Simulation summary

According to r2SCAN molecular dynamics, the recoil ejection of Si from the surface of Si(111):OH (1 ML, atop every top Si) (θ = 0° kick along the outward normal to Si, 13.62 eV, anchored by 4 Si-Si bonds, 2.92 Å below the highest atom, 1.15 nm² cell, 0 K, single trajectory) has a kinetic energy of the Si along the normal (at 5.67 fs) of 12.30 eV, a kinetic energy of the Si along the normal (at 11.76 fs) of 10.22 eV, a kinetic energy of the Si along the normal (at 17.34 fs) of 8.31 eV, a kinetic energy of the Si along the normal (at 25 fs) of 6.06 eV, a kinetic energy of the Si along the normal (at 33.74 fs) of 4.88 eV and a kinetic energy of the Si along the normal (at 42.36 fs) of 3.96 eV.